[PBEsol] CaMg2O8P2 in #147: volume = 13.4 Å³ per atom
[HSE06] Ag2Ba2S2Se in #12: calculated smallest direct gap = 2.036 eV
[r2SCAN+rVV10] V5Pt in Cmmm, on the lattice of V5Ni: density of states within about 0.2 eV of the Fermi level = 0.751 states/eV per atom
[HSE06] W3Mo5 in P4/mmm (remark: without LO-TO splitting): highest zone-center phonon frequency = 279 cm⁻¹